Calculated properties

With hybrid DFT (HSE06), we obtain for Sc4Sb2PSe [#123] a volume of 22.4 Å3/atom.
Calculations on Co3Ni7 [#38] (+2% strain along the [100] axis, no transverse cell relaxation) with DFT-PBEsol yield a nearest-neighbor distance averaged over all atoms of 2.435 angstrom, a shortest bond length from Ni to its first coordination sphere of 2.427 angstrom and a maximum distance from Ni to its first-shell neighbors of 2.495 angstrom.
Calculations on WPt6Zn [#123] with DFT (LDA) yield a density of states within about 0.2 eV of the Fermi energy of 0.530 states/eV per atom.
Calculations on CsRbSb2O5 [#1] with MS-PBEl (remark: doubtful) yield a conduction-band effective mass of 1.90 m_e.
Calculations on La3Au3Bi4 [#220] with DFT (r2SCAN) yield a calculated Eg of 0.56 eV.
Calculations on Pt7Ge3Si [P-6m2] (on the lattice of Ni7Ge3Si) with DFT (r2SCAN) yield a density of states within about 0.4 eV of the Fermi energy of 0.274 states/eV per atom.
With r2SCAN+rVV10, we obtain for ZnInN [P4/nmm] a volume of 15.3 Å3/atom.
Calculations on VW3S4Te4 [#156] with DFT (LDA) (remark: doubtful) yield a largest local spin magnetic moment μ_spin of 0.472 μ_B.